- molybdenite (molybdenum disulphide) (P6_3/mmc), Ti(Mo)–N(S), 2H phase, experimental lattice parameters, -1 charge state, Cs symmetry: DFT-r2SCAN N–Ti bond length at the defect 1.964 Å, total spin magnetic moment 0 μB